Calculated properties

| Formula | Method | Remark | Reaction energy (each species adsorbed separately) [eV] |
|---|---|---|---|
| WO₂I(a) → WOI(a) + O(a) on the W(110) facet | optB88-vdW//rev-vdW-DF2 | this method puts whole depositions too far uphill | -1.03 |